r2SCAN+SOC run on Nb3W5 [Im-3m] finished: density of states within about 0.2 eV of the Fermi level = 0.430 states/eV per atom